Task: estimate the r²SCAN+U+rVV10 result for CoMoO6Po [P21212].
Answer: sizes of spin moments (with spin-orbit coupling, Co) 2.61 μB

Task: estimate the r²SCAN+U result for CrIrO6Y [P-31c].
Answer: sizes of spin moments (with spin-orbit coupling, Cr) 2.23 μB, sizes of spin moments (with spin-orbit coupling, Ir) 0.95 μB and sizes of spin moments (with spin-orbit coupling, O) 0.16 μB